Calculated properties

- gas-phase dipolar dissociation e⁻ + Mo(CO)3(NH3) → Mo(CO)3⁻ + NH3⁺ + e⁻: CCSD(T)//ωB97X-D3(BJ) (remark: not checked against measurements) Eth (thermochemical, 0 K) 10.11 eV
- Mg at the Σ11 (332)[1-10] symmetric tilt grain boundary in fcc Cu, 0.83 solute atoms per nm²: DFT (r2SCAN) (remark: this method missed its lab check) segregation energy at the most stable site, relative to the most stable site in bulk Cu (negative = bound) -0.48 eV
- MoH2(cyclo[CCHCHCHCH])Cp adsorbed on Mo/Si-terminated tetragonal MoSi2(110): rev-vdW-DF2 (remark: this method missed its lab check; an adsorbate's ring lies on the surface, and has nearly left its metal) formation energy relative to Mo(s), CH4(g) and H2(g) 8.40 eV
- individual Zn atom on the (100) surface of W: DFT-PBEsol (remark: the same calculation in r2SCAN+rVV10 missed its lab check on barriers) hopping barrier along the easiest diffusion direction 0.810 eV, activation energy for adatom hopping in the second easiest direction 0.928 eV
- (101)-oriented α-cristobalite SiO2 with a single-silanol surface concentration of 4.9 × 10¹⁴ cm⁻², adsorbed product of the step O-Hf(NEtMe)3* + H2S → O-Hf(NEtMe)2(SH)* + HNEtMe (earlier: Hf(NEtMe)4 binds at O-H and loses NEtMe as HNEtMe), 0.61 nm⁻² coverage: r²SCAN on r²SCAN+rVV10 geometries (remark: the product may have lower forms) vacuum level with the adsorbate relative to that of the adsorbate-free surface -0.13 eV
- an extra Y atom in amorphous W36Si14N50, relaxed from the largest voids, mean over sites: PBEsol on r²SCAN geometries (remark: not checked against measurements; a learned potential made the glass; an estimate, as the glass settled further at some sites) solution energy referenced to bulk Y -3.02 eV
- amorphous InZnO_x (In/Zn = 5/1), O atom (of a hydroxyl; neighbours Zn at 2.25 Å (which has 4 O), In at 2.25 Å (4 O), In at 2.40 Å (6 O); H at 0.973 Å; 0.97 Å from the defect) at interstitial H (charge -1; as a hydroxyl; nearest metals Zn at 2.5 Å, Zn at 2.7 Å, In at 2.8 Å, In at 2.8 Å and In at 2.9 Å): r²SCAN ΔSCF (remark: a learned potential made the glass; it may ionize in a larger cell; metals trap two of the electrons, and in HSE06 such forms are almost never as stable as charge +1; without the cell's charged background, about 0.2 eV higher per unit of positive charge) O 1s chemical shift in binding energy, referenced to the average of all O sites in the defect-free film 1.38 eV
- adsorbed NiCl2 on Si-terminated NiSi2(111) carrying 8.7 pre-adsorbed Cl per nm², lateral cell area: 1.15 nm²: RPBE//rev-vdW-DF2 (remark: the same calculation in rev-vdW-DF2 missed its lab check on clean surfaces; the surface itself rearranges) adsorption energy ΔE_ads (exothermic negative) 1.29 eV
- substitutional F on the O site in amorphous In-Ga-O (In:Ga = 1:5), per-site values, averaged: DD-PBE0 (remark: a learned potential made the glass; not checked against measurements; some of its traps are shallow in r2SCAN, and may ionise in a larger cell) (1-/1+) transition level below the conduction band 0.02 eV
- the aqueous cleavage of the Ge-Ge bond of GeH(GeH3)2-GeH3 (a cluster model of germanium) by HF2⁻ with NH4⁺, 3 further explicit waters, etchant at 1 mol/L, its parts already together, direct path with no adduct: ωB97M-V/SMD//B3LYP-D4 (remark: this method missed its lab check; the vibrations don't confirm a saddle) ΔG(separated reactants → TS2) at 25 °C (H transfer) 153.0 kJ mol⁻¹
- 4H-SiC, (Mg(Si)–Mg(Si)) defect complex, lowest-energy configuration for each charge state: hybrid DFT (HSE06) (remark: the spin is unsure; not checked against measurements) ΔE^f (q = 0, hydrostatic, ΔV/V0 = -1.5%) 328 meV, ΔE^f (q = 0, hydrostatic, ΔV/V0 = +1.5%) -327 meV, strain-induced shift in formation energy under -2% in-plane biaxial strain on (001), charge state q = 0 799 meV, strain-induced shift in formation energy under +2% in-plane biaxial strain on (001), charge state q = 0 -912 meV, strain-induced shift in formation energy for the lowest-energy defect orientation, uniaxial stress along [100], -1% strain, q = 0 138 meV, strain-induced shift in formation energy for the lowest-energy defect orientation, uniaxial stress along [100], +1% strain, q = 0 -209 meV
- bare Cu2O(111), C atom (in C2H5; bonded to 3 H and C) of reacted GaEt3 (split into C4H10Ga (on O) and C2H5CuO (with CuO from the slab, with no bond to the surface)), coverage 0.81 per nm²: r²SCAN ΔSCF on r²SCAN+rVV10 geometries (remark: its lab check passed, but had no case like this; another termination may be more stable; the surface is metastable, as it has a lower form; includes a rearrangement of the slab; other products may be lower) C 1s binding energy (referenced to the vacuum level of the adsorbate-free surface, calibrated to one measured line) 289.60 eV
- monoclinic ZrO2 (P2_1/c), Pt(Zr) defect, charge -3, spin 1/2, about C1 symmetry, nucleus: O with 3 Zr at 2.03 to 2.25 Å, 5.02 Å from the atom with the most spin: hybrid DFT (HSE06) (remark: this charge is never the stable one) isotropic hyperfine interaction with the oxygen-17 nucleus -2.21 MHz, uniaxial hyperfine constant b of the oxygen-17 nucleus (A∥ = a + 2b) -0.91 MHz, ¹⁷O quadrupole coupling constant -0.81 MHz, EFG asymmetry parameter η 0.77, spin-up minus spin-down electron count in the atom's Voronoi cell 0.006 electrons, local p-channel spin population (PAW-sphere projection) 0.004 electrons
- monoclinic HfO2 (P21/c), N on O's site next to N on O's site, on the O site with 3 Hf neighbours at a mean 2.08 Å and the O site with 3 Hf neighbours at a mean 2.08 Å, net spin 1 μB at charge +3 and 2 μB at charge +2, in a metastable form at charge +2: DD-r²SCAN (remark: it has rearranged away from the named sites; such values missed their lab check) E_rel (q = +3, from the q = +2 geometry) 1.55 eV, Huang-Rhys parameter for charge state +3, from the relaxed geometry of charge state +2 42, effective vibrational quantum ħΩ at charge +3 along the generalized coordinate Q between charge states +3 and +2 33 meV, E_rel (q = +2, from the q = +3 geometry) 1.48 eV, Huang-Rhys parameter for charge state +2, from the relaxed geometry of charge state +3 35, effective vibrational quantum ħΩ at charge +2 along the generalized coordinate Q between charge states +3 and +2 38 meV
- Cp-to-CHCHCHCHCH conversion on Rh(100) (both species adsorbed): harmonic transition-state theory on optB88-vdW//rev-vdW-DF2 (remark: the same calculation in rev-vdW-DF2 missed its lab check on barriers) log10 of the forward rate constant in s⁻¹ at 200 °C 1.7, log10 of the forward rate constant in s⁻¹ at 300 °C 3.6, log10 of the forward rate constant in s⁻¹ at 400 °C 4.9, log10 kr (s⁻¹) for the reverse reaction at 300 °C 8.5
- aqueous-phase conversion of [Cr(C2H8NO)(OH)(H2O)4]³⁺ to [Cr(C2H7NO)(C2H8NO)(OH)(H2O)2]³⁺ by uptake of neutral C2H7NO and loss of 2 H2O, ligand, in any protonation state: ethanolamine: LC-ωPBE-D3(BJ)/SMD//B3LYP-D4 with no outer waters (remark: the same calculation in ωB97M-V/SMD missed its lab check; the method's mean absolute error on like measurements is 10.4 log units) common logarithm of the equilibrium binding constant at 25 °C 10.4